Simulation summary

Measurements on unstrained CoPt3 (L1_2 ordered, Pm-3m) find an ordered moment of 1.64 μB (for Co, bulk, chemically ordered, polarized neutron scattering). CoPt3 in C2/m (+1.2% biaxial strain in the (001) plane) was studied in PBEsol+SOC, where its density of states within about 0.2 eV of the Fermi level equals 1.245 states/eV per atom, its largest spin moment on one atom equals 1.995 μB and its largest orbital moment on one atom, in size equals 0.067 μB.
Within rVV10, SnSb4Se7 in P-3m1 is found to have a bulk modulus of 41 GPa.
Within DFT-r2SCAN, monoclinic Zn$_{2}$Ag$_{2}$TeO$_{6}$ in C2/m is found to have a hole mass (harmonic mean over directions) of 1.644 m_e, a shear modulus (Hill average) of 24.78 GPa, a Young's modulus (Hill average) of 67.12 GPa, a Poisson's ratio (Hill average) of 0.354 and a longitudinal speed of sound in a polycrystal of 4.214 km/s.
rhombohedral Hf$_{2}$NSe in R3m was studied in DFT-HSE06, where its theoretical band gap equals 0.0 eV.
rhombohedral CdB$_{2}$GeO$_{6}$ in R$\bar{3}$ was studied in DFT-r2SCAN (remark: without LO-TO splitting), where its top optical phonon equals 1246 cm⁻¹.
TiSi4C5 in I-4m2 was studied in BLYP (remark: doubtful: it includes the strain energy of another functional's geometry), where its energy of formation equals -0.2 eV per atom.
tetragonal Ca$_{6}$La$_{3}$SrBaK in I4mm was studied in HISS, where its theoretical band gap equals 0.0 eV.
monoclinic HfCd$_{2}$O$_{4}$ in C2/m ((001)-plane biaxial strain: +2.25%, cell clamped out of plane) was studied in DFT-r2SCAN, where its energy relative to the unstrained cell equals 9.193 meV/atom and its mean in-plane stress, positive in tension equals 4.594 GPa.